Computed values

Q: What does PBE give for cubic Ba2ZnTeO6 (Fm-3m, no. 225) (remark: doubtful)?
A: The shear modulus (Hill average) is 48.41 GPa, the Young's modulus (Hill average) is 126.3 GPa, the elastic constant C11 is 138.7 GPa, the elastic constant C12 is 92.27 GPa, the elastic constant C44 is 78.77 GPa and the Poisson's ratio (Hill average) is 0.305.

Q: What does SevenNet-l3i5 (machine-learned potential) give for tetragonal Sr5Ca3 (I4/mmm, no. 139)?
A: The shear modulus (Hill average) is 5.89 GPa, the Young's modulus (Hill average) is 15.54 GPa, the highest zone-centre vibration of the computed cell is 129.0 cm⁻¹, the energy of mixing from Sr and Ca in the Fm-3m structure is 14.31 meV/atom, the Poisson's ratio (Hill average) is 0.319 and the longitudinal speed of sound in a polycrystal is 3.087 km/s.

Q: What does SevenNet-l3i5 (machine-learned potential) give for Cd2Sn2Hg4Te7S (I4/mmm)?
A: The shear modulus (Hill average) is 18.24 GPa, the Young's modulus (Hill average) is 48.26 GPa and the highest zone-centre vibration of the computed cell is 167.7 cm⁻¹.

Q: What does MEAM (force field) give for tetragonal FeCo2Ni (P4/mmm, no. 123)?
A: The shear modulus (Hill average) is 82.64 GPa, the Young's modulus (Hill average) is 220.8 GPa, the elastic constant C11 is 352.6 GPa, the elastic constant C12 is 83.99 GPa, the elastic constant C13 is 223.2 GPa and the elastic constant C33 is 312.2 GPa.

Task: estimate the PET-OMat-S (machine-learned potential) result for In2Ga2AlP5 (Imm2).
Answer: shear modulus (Hill average) 39.34 GPa, Young's modulus (Hill average) 99.34 GPa, Poisson's ratio (Hill average) 0.263, Vickers hardness (empirical estimate) 5.941 GPa, longitudinal speed of sound in a polycrystal 5.538 km/s and transverse speed of sound in a polycrystal 3.143 km/s

Task: estimate the SevenNet-0 (machine-learned potential) result for LaNbGe3 (P63/mmc).
Answer: shear modulus (Hill average) 28.16 GPa, Young's modulus (Hill average) 76.89 GPa, elastic constant C11 168.7 GPa, elastic constant C12 85.11 GPa, elastic constant C13 61.90 GPa and elastic constant C33 121.7 GPa

Q: What does PET-MAD-S 1.6+D3(BJ) (machine-learned potential) give for Sb4Se3STe2 (Pm)?
A: The shear modulus (Hill average) is 19.24 GPa, the Young's modulus (Hill average) is 48.42 GPa, the highest zone-centre vibration of the computed cell is 244.8 cm⁻¹, the energy of mixing from Sb2Se2Te and Sb2S2Te in the R-3m structure is 0.095 meV/atom and the Poisson's ratio (Hill average) is 0.258.

Task: estimate the MACE-MPA-0+D3(BJ) (machine-learned potential) result for monoclinic NbSeSBr2 (C2/m, no. 12).
Answer: shear modulus (Hill average) 20.66 GPa, Young's modulus (Hill average) 51.57 GPa and Poisson's ratio (Hill average) 0.248

Q: What does PET-MAD-S 1.6+D3(BJ) (machine-learned potential) give for HfTi2Si3C6 (Cm)?
A: The shear modulus (Hill average) is 85.53 GPa, the Young's modulus (Hill average) is 222.8 GPa, the highest zone-centre vibration of the computed cell is 802.6 cm⁻¹, the energy of mixing from HfSiC2 and TiSiC2 in the R3m structure is -7.701 meV/atom, the Poisson's ratio (Hill average) is 0.302 and the longitudinal speed of sound in a polycrystal is 7.799 km/s.

Q: What does PET-OMat-S (machine-learned potential) give for trigonal Cd12S9Te2Se (P31m, no. 157)?
A: The shear modulus (Hill average) is 15.98 GPa, the Young's modulus (Hill average) is 43.13 GPa, the highest zone-centre vibration of the computed cell is 274.5 cm⁻¹, the energy of mixing from Cd4S3Se and Cd4S3Te in the P3m1 structure is -0.367 meV/atom, the Poisson's ratio (Hill average) is 0.350 and the longitudinal speed of sound in a polycrystal is 3.768 km/s.

Task: estimate the EAM (force field) result for monoclinic Mo3Ni2 (C2/m, no. 12).
Answer: shear modulus (Hill average) 76.08 GPa, Young's modulus (Hill average) 196.6 GPa, highest zone-centre vibration of the computed cell 268.2 cm⁻¹, Poisson's ratio (Hill average) 0.292, longitudinal speed of sound in a polycrystal 5.246 km/s and transverse speed of sound in a polycrystal 2.844 km/s

Q: What does PBEsol give for diamond cubic Si (Fd-3m, no. 227)?
A: The shear modulus (Hill average) is 61.43 GPa, the Young's modulus (Hill average) is 151.3 GPa, the elastic constant C11 is 156.5 GPa, the elastic constant C12 is 62.41 GPa and the elastic constant C44 is 73.44 GPa.
Measurements on Si (Fd-3m) find a shear modulus of 66.7 GPa (298 K, Voigt-Reuss-Hill average), a Young's modulus of 160 GPa (diamond), a C11 of 165.78 GPa (single crystal, 298 K), a C12 of 64 GPa (single crystal, 300 K) and a C44 of 79.6 GPa (single crystal, 298 K, adiabatic).

Task: estimate the MACE-MPA-0 (machine-learned potential) result for zinc-blende SnC.
Answer: shear modulus (Hill average) 48.25 GPa, Young's modulus (Hill average) 129.2 GPa, elastic constant C11 166.6 GPa, elastic constant C12 117.3 GPa, elastic constant C44 75.48 GPa and highest zone-centre vibration of the computed cell 507.9 cm⁻¹

Q: What does MACE-MPA-0 (machine-learned potential) give for tetragonal Na4Ta2NbBiO12 (I4/mmm, no. 139)?
A: The shear modulus (Hill average) is 89.51 GPa, the Young's modulus (Hill average) is 225.8 GPa and the highest zone-centre vibration of the computed cell is 879.7 cm⁻¹.

Task: estimate the PET-OMAD-S (machine-learned potential) result for orthorhombic Pb3SiGe2Sn2 (Fmm2, no. 42).
Answer: shear modulus (Hill average) 17.48 GPa, Young's modulus (Hill average) 45.99 GPa, highest zone-centre vibration of the computed cell 302.9 cm⁻¹ and energy of mixing from Si2GeSn and Pb2GeSn in the Pmm2 structure 43.47 meV/atom

Q: What does PET-OMat-S (machine-learned potential) give for monoclinic Sc5InY2N8 (Pm, no. 6)?
A: The shear modulus (Hill average) is 121.5 GPa, the Young's modulus (Hill average) is 296.3 GPa, the highest zone-centre vibration of the computed cell is 615.5 cm⁻¹, the energy of mixing from Sc3YN4 and In3YN4 in the P21/m structure is 11.21 meV/atom, the Poisson's ratio (Hill average) is 0.220 and the longitudinal speed of sound in a polycrystal is 8.048 km/s.

Task: estimate the MACE-MPA-0+D3(BJ) (machine-learned potential) result for tetragonal K4IrO4 (I4/m, no. 87).
Answer: shear modulus (Hill average) 13.71 GPa, Young's modulus (Hill average) 36.61 GPa, elastic constant C11 63.91 GPa, elastic constant C12 22.28 GPa, elastic constant C13 18.64 GPa and elastic constant C33 88.17 GPa

Q: What does MACE-MPA-0 (machine-learned potential) give for trigonal Ga2CO (P3m1, no. 156)?
A: The shear modulus (Hill average) is 50.02 GPa, the Young's modulus (Hill average) is 131.3 GPa, the elastic constant C11 is 190.3 GPa, the elastic constant C12 is 87.59 GPa, the elastic constant C13 is 69.37 GPa and the elastic constant C33 is 214.5 GPa.

Q: What does MACE-MPA-0 (machine-learned potential) give for orthorhombic Cd2MnS3 (Imm2, no. 44)?
A: The shear modulus (Hill average) is 14.42 GPa and the Young's modulus (Hill average) is 39.57 GPa.

Task: estimate the MACE-MPA-0 (machine-learned potential) result for orthorhombic Ti3SnO8 (C222, no. 21).
Answer: shear modulus (Hill average) 51.79 GPa, Young's modulus (Hill average) 141.1 GPa, energy of mixing from SnO2 and TiO2 in the I41/amd structure 22.55 meV/atom, Poisson's ratio (Hill average) 0.362, longitudinal speed of sound in a polycrystal 7.409 km/s and transverse speed of sound in a polycrystal 3.448 km/s

Task: estimate the r2SCAN+D3(BJ) result for tetragonal TaAs (I41md, no. 109).
Answer: shear modulus (Hill average) 111.9 GPa, Young's modulus (Hill average) 281.7 GPa, elastic constant C11 337.7 GPa, elastic constant C12 153.5 GPa, elastic constant C13 123.9 GPa and elastic constant C33 282.9 GPa

Q: What does PET-OMat-S (machine-learned potential) give for trigonal SnSi2Ge3 (P3m1, no. 156)?
A: The shear modulus (Hill average) is 38.62 GPa, the Young's modulus (Hill average) is 95.06 GPa, the elastic constant C11 is 113.0 GPa, the elastic constant C12 is 31.43 GPa, the elastic constant C13 is 27.95 GPa and the elastic constant C33 is 129.1 GPa.

Q: What does MACE-MPA-0 (machine-learned potential) give for Zr6FeS2 (P-62m)?
A: The shear modulus (Hill average) is 53.70 GPa, the Young's modulus (Hill average) is 144.1 GPa, the elastic constant C11 is 195.8 GPa, the elastic constant C12 is 111.6 GPa, the elastic constant C13 is 130.6 GPa and the elastic constant C33 is 239.5 GPa.

Task: estimate the MACE-MPA-0 (machine-learned potential) result for Hf4ZrN5 (Immm).
Answer: shear modulus (Hill average) 127.1 GPa, Young's modulus (Hill average) 330.1 GPa, Poisson's ratio (Hill average) 0.299, longitudinal speed of sound in a polycrystal 5.987 km/s, transverse speed of sound in a polycrystal 3.208 km/s and elastic Debye temperature 469.0 K